Simulation summary

[G₀W₀@r²SCAN (with r²SCAN's spin-orbit coupling added)] Zn₄Ta₂O₉ (#165): calculated lowest direct G₀W₀ quasiparticle gap including SOC = 5.29 eV, calculated energy difference between the lowest direct and fundamental quasiparticle gaps (G₀W₀ including spin–orbit coupling) = 0.10 eV